At the r2SCAN meta-GGA level, Ta₂TiO₆ (space group C2/m) (C2/m atomic arrangement with 67% mixed pairs) shows a calculated Eg of 0.00 eV.